Calculated properties

r²SCAN+rVV10 run on ZnEt2 adsorbed on amorphous Si3N4 with 4.3 F and 4.3 NH per nm², adsorbed as the whole molecule, 0.86 per square nanometre (remark: one small patch, and a learned potential made the glass; the surface is metastable, as it has a lower form) finished: shortest adsorbate-surface Zn(ads)···F(surf) contact (non-bonded) = 2.79 Å, maximum adsorption-induced Zn–C bond length change = 0.015 Å